Computed values

* BaRh2GaAs (space group I4mm), (100) surface, 8.4 Å film: r2SCAN+SOC (remark: doubtful: it includes the strain energy of another functional's geometry) γ_surf 1.10 J m-2
* InBN2 (space group I-42d), (110) face, 9.5 Å film: DFT-r2SCAN γ_surf 1.24 J m-2
* HfSe (space group I4_1md), (100) face, 8.8 Å film: DFT-PBEsol γ_surf 1.60 J m-2
* MgCN2 (space group I-42d), (110) face, 9.5 Å film: DFT-r2SCAN (remark: doubtful: the cells may differ in a second way, such as a distortion that only some of them made, so their differences needn't come from the stated change) γ_surf 0.41 J m-2
* AlZn2SrSi (space group I4mm), (100) face, 6.4 Å film: DFT (LDA) (remark: doubtful: it includes the strain energy of another functional's geometry) γ_surf 1.30 J m-2
* ZnRhSr (space group Pnma), (010) face, 9.0 Å film: DFT-PBEsol γ_surf 0.89 J m-2
* ThLa2CaN4 (space group I4/mmm), (100) face, 12.8 Å film: DFT-r2SCAN γ_surf 0.73 J m-2
* Ca2HfPbO6 (space group P21/c), (010) surface, 8.7 Å film: HISS (remark: doubtful: it includes the strain energy of another functional's geometry) γ_surf 1.33 J m-2
* PtB (space group P-3m1), (11-20) surface, 6.1 Å film: DFT-r2SCAN γ_surf 1.81 J m-2
* YFeF6 (space group Fm-3m), (110) surface, 8.7 Å film: DFT-r2SCAN γ_surf 1.21 J m-2
* IrMn3Si (space group P2_13), (110) face, 8.8 Å film: GAM (remark: doubtful: it includes the strain energy of another functional's geometry) γ_surf 2.39 J m-2
* Sc2S3 (space group Fddd), (010) face, 5.1 Å film: HISS (remark: doubtful: it includes the strain energy of another functional's geometry) γ_surf 0.53 J m-2
* Cu3Ag2 (space group P4/mmm), (100) face, 9.8 Å film: EAM (force field) γ_surf 1.19 J m-2
* Rh4Cr (space group I4/m), (110) face, 4.2 Å film: SevenNet-l3i5 (machine-learned potential) γ_surf 2.07 J m-2
* In2F3 (space group C2/m), (110) face, 8.2 Å film: rVV10 (remark: doubtful: it includes the strain energy of another functional's geometry) γ_surf 0.33 J m-2
* MoW5 (space group P4/mmm), (110) face, 6.7 Å film: PET-OMAD-S (machine-learned potential) γ_surf 3.46 J m-2
* Sn2Ir (space group Fm-3m), (311) face, 3.8 Å film: r2SCAN+SOC γ_surf 1.11 J m-2
* SnPb2Mg2S5 (space group R3m), (11-20) face, 5.9 Å film: DFT-PBEsol γ_surf 0.61 J m-2
* ZnTa2Ti2 (space group Fmmm), (010) face, 4.3 Å film: DFT-HSE06 (remark: doubtful: it includes the strain energy of another functional's geometry) γ_surf 2.06 J m-2
* Al5Se8 (space group F-43m), (001) surface, 5.2 Å film: DFT-PBEsol γ_surf 0.15 J m-2
* In3Ir (space group Pnma), (110) face, 8.3 Å film: DFT-HSE06 (remark: doubtful: it includes the strain energy of another functional's geometry) γ_surf 0.91 J m-2
* CrRu2 (space group P63/mmc), (10-10) surface, 7.1 Å film: PET-OMat-S (machine-learned potential) γ_surf 2.61 J m-2
* CoAgRb2Cl6 (space group P-3m1), (10-10) face, 5.9 Å film: DFT-HSE06 γ_surf 0.10 J m-2
* NbK3Se2Te2 (space group Fmm2), (110) face, 20.2 Å film: DFT-HSE06 γ_surf 0.16 J m-2